First-principles data

Formula; Symmetry; Functional; E_mix (ref. SiSe2 and SiS2, both Ibam) [meV atom⁻¹]
SiSeS; Ima2; PET-OMAD-S+D3(BJ) (machine-learned potential); 5.232